Computed values

crystal; space group; functional; length of lattice vector a [Å]; unit-cell parameter c [Å]; calculated density [g/cc]; mean nearest-neighbor separation [Å]; shortest interatomic contact [Å]
Ti₅AuIn₄; P4/mmm; r²SCAN; 2.968; 20.96; 8.054; 2.930; 2.843